alpha-AlF3, Ag_Al defect by HSE06 (remark: this charge state isn't settled) => distance from the Ag atom to its nearest neighbour, F (charge -1) 2.04 Å, displacement of the Ag atom from the lattice site (charge -1) 0.00 Å, distance from the Ag atom to its nearest neighbour, F (charge -2) 2.23 Å, displacement of the Ag atom from the lattice site (charge -2) 0.02 Å